Calculations on interstitial H at the Σ5 (310)[001] symmetric tilt grain boundary in bcc Mo (one H atom per 0.31 nm² of GB area, tension normal to the GB at 0 K, lateral lattice parameters fixed, 52-site bicrystal, minimum width 5.2 Å, GB spacing 13 Å) with RPBE (remark: not checked against measurements; usually a few % past an instability) yield an ideal tensile strength (the highest normal stress) of 25.0 GPa.
Calculations on carbon (Fd-3m, no. 227) (tensile axis ∥ [221], all other σij = 0) with DFT (r2SCAN) (remark: this method missed its lab check) yield an ideal tensile strength (first peak of the true stress) of 91.0 GPa and a ratio of the ideal strength to the Young's modulus of 0.075.